r2SCAN-D4//ωB97X-D3(BJ) run on gas-phase conversion of SiH₂I₂ to SiHI₂OCH₃ via protonolysis by CH₃OH with release of H₂ (remark: the same calculation in ωB97M-V missed its lab check on activation energies) finished: enthalpy of activation at 298 K (singlet pathway, from separated reactants) = 99.4 kJ/mol
RPBE//rev-vdW-DF2 run on Al(CH₃)₃(a) → Al(CH₃)₂(a) + CH₃(a) on the rhodium (111) surface (remark: this method puts whole depositions too far uphill) finished: reaction energy for separately adsorbed reactants and products = -0.15 eV
r2SCAN + transition-state theory with a kT/h prefactor run on an O vacancy near the interface of amorphous SiO2 on amorphous InGaZnO4, 2.2 Å into the amorphous InGaZnO4 from interface 1, total charge +1, reaction: H in the O vacancy → the vacancy + H on a nearby anion (remark: one path at one site in one model; may include a change elsewhere in the stack; the products have a lower arrangement; not checked against measurements) finished: log10 of the reverse-reaction rate per second with zero-point vibrational energy correction, 125 °C = -1.7, log10 of the reverse-reaction rate per second with zero-point vibrational energy correction, 400 °C = 4.5
r2SCAN meta-GGA run on a-InZnO (In:Zn = 1:1), O atom (bonded to 3 In and 1 Zn; 3.49 Å from the defect) (the lower in coupling of 2 such) at an O vacancy (charge 0; the missing O was bonded to 1 In and 3 Zn; nearest metals Zn at 1.5 Å, Zn at 1.7 Å, Zn at 1.7 Å, Zn at 2.7 Å and In at 3.0 Å) (remark: such values missed their lab check; a learned potential made the glass; it may ionize in a larger cell; includes a lasting rearrangement of the glass) finished: NQCC C_Q for ¹⁷O = -2.08 MHz, asymmetry parameter of the nuclear quadrupole interaction = 0.44